At the DFT-LDA level, GeH4 (I-43m, cubic) (at 1 gigapascals) shows a volume of 11 Å³ per atom. According to HSE06 hybrid DFT, LaY4 (Cmmm) has a volume of 35 Å³ per atom. At the HSE06 hybrid DFT level, Rh5Ni (P-3m1, trigonal) shows a volume of 13 Å³ per atom. According to DFT (PBEsol), Sn4SbAs2 (P1, triclinic) has a volume of 29 Å³ per atom. According to DFT (PBEsol), ScBiS2 (C2/c, monoclinic) has a volume of 24 Å³ per atom. At the HSE06 hybrid DFT level, Cs4ZnCdSb2H2 (Pm) (-0.5% uniaxial strain along [001]) shows a volume of 38 Å³ per atom. According to r2SCAN meta-GGA, MgAu2Al (Fm-3m) has a volume of 17 Å³ per atom. According to r2SCAN meta-GGA, Hf3VCo4 (P4/mmm, tetragonal) (+2% isotropic strain within the (001) plane) (remark: doubtful) has a volume of 15 Å³ per atom. According to TM, GePtO4 (I4_1md, tetragonal) has a volume of 10 Å³ per atom. At the SevenNet-0 (machine-learned potential) level, Ga5N4P (I-4m2) (+0.5% biaxial strain in the (001) plane) shows a volume of 13 Å³ per atom. At the MS-B86bl level, RuIr3 (Pm-3m, cubic) shows a volume of 14 Å³ per atom. At the DFT (PBEsol) level, Mg2MnPN4 (Fmm2, orthorhombic) shows a volume of 11 Å³ per atom.